Calculated properties

compound & symmetry & case & method & (V − V_0)/V_0 [%] \\
\hline
BaMgSe2 & R-3m & under 2 GPa & PBE & -3.989 \\
W5MoN6 & P-6m2 & under 10 GPa & PBE & -2.558 \\
Na3TaNb2O9 & P-3m1 & under 10 GPa & PBE & -4.723 \\
TaSn2S3Se3 & P3m1 & under 1.5 GPa & PBE+D3(BJ) & -3.753 \\